crystal & system & method & solution energy of Cd on the Nb site [eV] & solution energy of Cd on the Nb site at saturation [eV] & change in supercell volume on replacing one niobium atom with cadmium [Å^3] \\
\hline
monoclinic C5Nb6 & dilute Cd solute & r2SCAN & 3.02 & 3.02 & 4.5 \\